Calculated properties

| Compound | Symmetry | Case | Method | Remark | Result | measured |
|---|---|---|---|---|---|---|
| lacroixite (AlFNaO4P) | - | - | r²SCAN | - | density 3.32 g/cm³; energy above competing phases -22 meV/atom; cohesive energy 5.48 eV/atom | density 3.29 g/cm³ (lacroixite, monoclinic) |
| ILaTe | R-3m, #166 | - | r2SCAN+D4 | - | volume 42 Å³/atom | - |
| ordered K1.25Na0.75S | P-42m, #111 | - | HSEsol | - | magnetic moment 0.0 μB/atom | - |
| CsFeO2 | I-42d, #122 | transition: Néel | r2SCAN linear response | - | Curie-Weiss temperature by linear response -1542 K; magnon bandwidth by linear response 186 meV; magnon speed by linear response 59.7 km/s | - |
| TlSrPbTaO6 | P21 | - | DD-r2SCANH with spin-orbit coupling | - | excess of the least direct gap over the band gap by DD-r2SCANH 0.14 eV | - |
| CsMgBr3 (cesium magnesium bromide) | Pm-3m, #221 | - | r2SCAN+rVV10 | - | bulk modulus 31 GPa | - |
| AuBiK2 | P-3m1, #164 | - | r2SCAN+rVV10 | - | magnetic moment 0.0 μB/atom | - |
| Rb3VO3Se | R3c | - | r2SCAN+rVV10 | - | shear modulus 12 GPa; Young's modulus 30 GPa | - |
| CuO4Pa | P4/nmm, #129 | - | HSE | - | computed least direct gap 2.55 eV | - |
| Zr2Pt2AlSb | Pmn21 | - | r2SCAN+D3 | - | density 9.70 g/cm³; energy above competing phases -84 meV/atom | - |
| ReScSi(11-21) surface | P-62m, #189 | - | r²SCAN | - | surface energy 2.1 J/m2 | - |
| CuLi4O4Zn | Pmm2, #25 | - | r²SCAN | - | density 3.80 g/cm³; energy above competing phases 102 meV/atom; cohesive energy 3.91 eV/atom | - |
| CsTlOF2 | Cmc21 | - | HSE | - | volume 21 Å³/atom | - |
| C6N6PtZn | Fm-3m, #225 | - | r2SCAN+rVV10 | - | density 2.36 g/cm³; energy above competing phases 431 meV/atom; cohesive energy 5.60 eV/atom | - |
| AuMn4Pd | P4/mmm, #123 | - | r²SCAN | - | density 9.51 g/cm³; energy above competing phases 16 meV/atom; cohesive energy 3.74 eV/atom; states at Fermi level 0.58 per eV per atom | - |
| BaFe2O4Sr | I-42m, #121 | - | r2SCAN+U+rVV10 | - | largest atomic moment 3.39 μB; magnetisation 0.00 T; lead of parallel spins over the best other order -108 meV per magnetic atom | - |
| α-manganese sulfate | - | start: r²SCAN | spin-polarised G0W0 from r2SCAN (with PBE+U's spin-orbit coupling added) | - | band gap by G0W0 from r2SCAN with spin-orbit coupling 7.08 eV; splitting of the conduction edge between the spins by G0W0 from r2SCAN with spin-orbit coupling 0.00 eV; margin from the conduction edge up to the lowest empty d level by G0W0 from r2SCAN with spin-orbit coupling 0.47 eV | - |
| LiRhSi4Y4 | P21/m, #11 | - | r²SCAN | - | density 4.79 g/cm³; energy above competing phases 33 meV/atom; cohesive energy 5.08 eV/atom; states at Fermi level 0.44 per eV per atom | - |
| CaGeO5Sn | C2/c, #15 | - | r2SCANh | - | computed band gap 4.4 eV | - |
| NiO6Sr2Ta | R-3, #148 | - | r2SCAN+U | - | density 7.01 g/cm³; energy above competing phases 26 meV/atom | - |
| AlGe2La2 | Amm2, #38 | - | r²SCAN | the magnetic order is undecided | largest atomic moment 0.19 μB; magnetisation 0.05 T; size of the spin polarisation at Fermi level 5 %; lead of parallel spins over the best other order 2 meV per magnetic atom | - |
| PaSi3 | Pm-3m | - | r²SCAN | - | volume 17 Å³/atom | - |
| H6MgMnV | F-43m, #216 | - | r²SCAN | - | magnetic moment 0.2 μB/atom | - |
| Be2CaIr2 | I4/mmm, #139 | - | r²SCAN | - | magnetic moment 0.0 μB/atom | - |
| Ba2MnO6Tc | R-3m, #166 | - | r2SCAN+U | - | density 6.72 g/cm³; energy above competing phases 5 meV/atom | - |
| Li2O5SiZr | P4/nmm, #129 | - | r2SCAN+D4 | - | formation energy -3.0 eV/atom | - |
| Eu2AlTaO6 | R-3 | - | GGA-PBE | - | largest atomic moment 6.66 μB; magnetisation 1.36 T; lead of parallel spins over the best other order 1 meV per magnetic atom | - |
| Cl4F2HfLi2 | I4/mmm, #139 | - | HSE | - | computed band gap 4.3 eV | - |
| H6ReU2 | Fm-3m, #225 | - | GGA-PBE | - | formation energy -0.1 eV/atom | - |
| Au2CdF8 | I4/m, #87 | - | HSE | - | computed least direct gap 3.41 eV | - |
| Eu2H3I | P-3m1, #164 | - | r2SCAN+rVV10 | the magnetic order is undecided | magnetic moment 2.3 μB/atom | - |
| B2Ca5Li2N6 | P2/m, #10 | - | a learned potential, on a structure that the potential relaxed and DFT didn't | - | volume by a learned potential, on a structure that it relaxed and DFT didn't 13.59 Å³ per atom; formation energy by a learned potential, on a structure that it relaxed and DFT didn't -1.018 eV per atom; energy above rivals by a learned potential, on a structure that it relaxed and DFT didn't 65 meV per atom | - |